Crystal; Space group; System; Theory; Remark; Specific surface energy [J m⁻²]
monoclinic Au3 Cu1 In1(001) surface; P21/c; 8.3 Å film; r2SCAN meta-GGA; doubtful: it includes the strain energy of another functional's geometry; 0.86